Computed values

| Formula | Space group | System | Functional | Remark | Result | lab value |
|---|---|---|---|---|---|---|
| Ga₂InAsSb₂ | No. 119 | Hf atom occupying an In lattice site, sublattice concentration 1/5 | PBE | doubtful: it includes the strain energy of another functional's geometry | energy of substitution 0.61 eV | - |
| CdCl2-type CoCl₂ | - | free-standing 2D crystal, 2 layers thick | r²SCAN+rVV10 | - | EA 5.35 eV | - |
| Bi₂Te₂S | No. 166 | free-standing 2D crystal, 3 layers thick | r²SCAN+D4 | - | conduction-band effective mass 0.09 m_0 | - |
| (112̄0) BeNaAs surface | No. 194 | 7.6 Å thick | PBEsol | - | mean NN distance 2.360 Å; film thickness t from the outermost nuclear positions 6.076 Å; minimum nearest-neighbour distance 2.056 Å | - |
| (010) Na₂KCl₃ surface | No. 71 | 11.8 Å thick | PBE+D3 | - | EA 1.43 eV | - |
| CuAl2S4 | - | Zn substituting for Al (4-fold site) in a sheet, 1 in 8 | MACE-MPA-0 (machine-learned potential) | - | energy of substitution 0.40 eV | - |
| Ti₂N₂ClBr | No. 25 | free-standing 2D crystal, 2 layers thick | PBE+D3(BJ) | doubtful: the gap is so narrow that the bands may be inverted | hole effective mass (harmonic mean over directions) 0.198 m_0 | - |
| MoWSe₃Te | No. 12 | - | MACE-MPA-0+D3(BJ) (machine-learned potential) | - | lowest zone-center optical phonon frequency (negative if imaginary) 20.66 cm^-1 | - |
| W₂S₃Se | No. 8 | free-standing 2D crystal, 2 layers thick | PET-OMAD-S+D3(BJ) (machine-learned potential) | - | cleaving energy 0.95 J m⁻² | - |
| Ga₂SeS | No. 156 | free-standing 2D crystal, 4 layers thick | HSE06 | - | theoretical E_gap 2.25 eV | - |
| ZnTe | No. 216 | - | PBE | doubtful | direction-averaged optical dielectric constant 9.171 | electronic permittivity = 7.28 (300 K) |
| (112̄0) Al₄GaP₅ surface | No. 160 | 7.8 Å thick | SCAN | - | ionization potential 5.97 eV | - |